DFT results

Calculations on MnAl12 (space group Im-3) with DFT-LDA yield an electronic density of states near the Fermi level (within about 0.4 eV) of 0.297 states/eV per atom.
With HSE06 hybrid DFT, we obtain for monoclinic ScFe₆Ga₆ (space group C2/m, No. 12) an electronic density of states near the Fermi level (within about 0.4 eV) of 0.353 states/eV per atom, a spin polarization near the Fermi level of -16.66 % and a maximum local spin moment of 2.889 μ_B.
With DFT (PBEsol), we obtain for the monoclinic VNbO₄ (001) surface (space group P2/c, No. 13) (t_film = 10.0 Å) a magnetic moment per atom of 0.33 μB/atom.
Calculations on tetragonal MgVGe (space group P4/nmm, No. 129) with MACE-MPA-0 (machine-learned potential) yield a lowest zone-center optical phonon frequency (negative if imaginary) of 80.03 cm-1.
Calculations on the orthorhombic MgPb₂S₃ (001) surface (space group Immm, No. 71) (t_film = 12.2 Å) with MS1 (remark: doubtful: it includes the strain energy of another functional's geometry) yield an E_surf of 0.31 J m⁻².
With DFT (PBEsol), we obtain for a neutral Au-on-Sr antisite in SrAuF4 (space group I4/mcm) (24-atom cell) an electronic density of states near the Fermi level (within about 0.4 eV) of 0.433 states/eV per atom.
Calculations on the point defect Fe_Rh in tetragonal TiRhCo₂ (space group P4/mmm, No. 123) (1-in-8 replacement) with r2SCAN meta-GGA (remark: doubtful: the cells may be in different spin or electronic states, so their differences needn't come from the stated change) yield an electronic density of states near the Fermi level (within about 0.4 eV) of 0.657 states/eV per atom and a net magnetic moment of the simulation cell (spin only) of 23.37 μ_B.
With HSE06 hybrid DFT, we obtain for the (100) surface of Ga3Al2As2Sb3 (space group I-4m2) (6.3 Å film) (remark: doubtful: the cells may differ in a second way, such as a distortion that only some of them made, so their differences needn't come from the stated change) an E_surf of 0.64 J m⁻².